Simulation summary

Q: What does hybrid DFT (HSE06) give for Pt_{C} in 4H-silicon carbide (at the 2a Wyckoff position with 4 Si nearest neighbours, average distance 1.89 Å)?
A: The distance from the Pt atom to its nearest neighbour, Si (charge +2) is 2.25 Å, the displacement of the Pt atom from the lattice site (charge +2) is 0.28 Å, the distance from the Pt atom to its nearest neighbour, Si (charge +1) is 2.23 Å, the displacement of the Pt atom from the lattice site (charge +1) is 0.21 Å, the distance from the Pt atom to its nearest neighbour, Si (charge 0) is 2.25 Å and the displacement of the Pt atom from the lattice site (charge 0) is 0.47 Å.